{"compound": "Al1 Mg2 Rb1 Se4", "space_group": "I4̄2m", "method": "DFT-r2SCAN", "net spin moment [μB per atom]": 0.0}
{"compound": "Cu6 In1 Mn1", "space_group": "R3̄m", "method": "DFT-r2SCAN", "net spin moment [μB per atom]": 0.5}
{"compound": "Cu1 Eu1 P1", "space_group": "I4₁md", "method": "DFT-r2SCAN", "net spin moment [μB per atom]": 2.3}
{"compound": "Be2 H7 O7 P3", "space_group": "P1", "method": "DFT-PBE", "net spin moment [μB per atom]": 0.0}
{"compound": "B2 O7 Sr2 Zn2", "space_group": "P312", "method": "r2SCAN+rVV10", "net spin moment [μB per atom]": 0.0}
{"compound": "Gd2 N2 O3 U1", "space_group": "R3̄m", "method": "DFT-r2SCAN", "net spin moment [μB per atom]": 0.0}
{"compound": "Ni4FeO5", "space_group": "I4/m", "method": "r2SCAN+U", "net spin moment [μB per atom]": 0.0}
{"compound": "Cs1 Se3 Ta1", "space_group": "P6₃/mmc", "method": "HSEsol", "net spin moment [μB per atom]": 0.0}
{"compound": "Ir5 Ta3", "space_group": "Cmmm", "method": "DFT-PBE", "net spin moment [μB per atom]": 0.0}
{"compound": "alpha-MoSi2", "space_group": "I4/mmm", "method": "DFT-PBE", "net spin moment [μB per atom]": 0.0}
{"compound": "Cs1 Ir1 Sn4", "space_group": "I4/mcm", "method": "DFT-r2SCAN", "net spin moment [μB per atom]": 0.0}
{"compound": "Ag7 Cl9 Fe2 O2", "space_group": "I4/mmm", "method": "DFT-r2SCAN", "net spin moment [μB per atom]": 0.0}
{"compound": "O1 S1 Sc2", "space_group": "P6₃/mmc", "method": "DFT-PBE", "net spin moment [μB per atom]": 0.0}
{"compound": "SrNi3Cu2Sb3", "space_group": "Cmcm", "method": "DFT-r2SCAN", "net spin moment [μB per atom]": 0.0}
{"compound": "ordered As₂Te₀.₅Se₂.₅", "space_group": "Cm", "method": "r2SCAN+rVV10", "net spin moment [μB per atom]": 0.0}
{"compound": "Cu1 Fe1 O4 Sr2", "space_group": "P4/mmm", "method": "r2SCAN+rVV10", "net spin moment [μB per atom]": 0.0}
{"compound": "Be4 Mn1 Sc1", "space_group": "F4̄3m", "method": "DFT-r2SCAN", "net spin moment [μB per atom]": 0.3}
{"compound": "NaOH·H₂O", "space_group": "P2₁", "method": "HSE06+D3", "net spin moment [μB per atom]": 0.0}
{"compound": "Cs3 Cu8 Se6", "space_group": "C2/m", "method": "r2SCAN+rVV10", "net spin moment [μB per atom]": 0.0}
{"compound": "O6 Sn1 Te1 Tl2", "space_group": "P3̄1c", "method": "DFT-r2SCAN", "net spin moment [μB per atom]": 0.0}
{"compound": "Cr2 F11 K4 Mg1", "space_group": "Pmma", "method": "r2SCAN+U", "remark": "the magnetic order is undecided", "net spin moment [μB per atom]": 0.4}
{"compound": "N2 Ni1 Tb2", "space_group": "I4/mmm", "method": "DFT-r2SCAN", "remark": "4f moments left out", "net spin moment [μB per atom]": 0.0}
{"compound": "Mg3 Pt1 S7 Si1", "space_group": "P6₃", "method": "r2SCANh", "net spin moment [μB per atom]": 0.0}
{"compound": "Os5 W3", "space_group": "P6₃/mmc", "method": "DFT-PBE", "net spin moment [μB per atom]": 0.0}
{"compound": "Al1 Na1 Te2", "space_group": "I4/mcm", "method": "DFT-r2SCAN", "net spin moment [μB per atom]": 0.0}
{"compound": "Cl1 Er1 H2 O2", "space_group": "P2₁/m", "method": "vdW-DF-cx", "remark": "4f moments left out", "net spin moment [μB per atom]": 0.0}
{"compound": "Al1 Br5 Ra2 Se1", "space_group": "Cc", "method": "r2SCAN+rVV10", "net spin moment [μB per atom]": 0.0}
{"compound": "Au1 Ba2 O6 Ta1", "space_group": "I4/mmm", "method": "DFT-r2SCAN", "net spin moment [μB per atom]": 0.0}
{"compound": "Li2PdCl4", "space_group": "C2/m", "method": "HSEsol", "net spin moment [μB per atom]": 0.0}
{"compound": "F1 Tl1", "space_group": "Cmcm", "method": "DFT-PBE", "net spin moment [μB per atom]": 0.0}
{"compound": "Au1 F8 K2 Mn1", "space_group": "C2/m", "method": "r2SCAN+U+rVV10", "remark": "the magnetic order is undecided", "net spin moment [μB per atom]": 0.3}
{"compound": "Ba1 Cu1 F4", "space_group": "Cmc2₁", "method": "DFT-PBE", "net spin moment [μB per atom]": 0.0}